At the GGA-PBEsol level, monoclinic La6As2SbBi3 (C2/m, monoclinic) shows an elastic Debye temperature of 216.2 K.

At the PBEsol+DMFT level, CoPdO2 delafossite (+1.5% axial strain in the [0001] direction) shows a largest lasting moment of a d shell in the paramagnet of 0.070 μB, a largest instantaneous moment of a d shell of 1.035 μB and a mass enhancement of the quasiparticles of 1.246.

According to HISS, tetragonal Ba2IrZnN (barium iridium zinc nitride) (P4/mmm, tetragonal) (under uniaxial strain of +2% in the [110] direction, other dimensions fixed) has a theoretical band gap of 0.00 eV.

At the GGA-PBEsol level, TaCo5 (Cmmm) (on the lattice of TaRh5) shows a lowest optical phonon at the zone centre (negative if imaginary) of 79.96 cm⁻¹.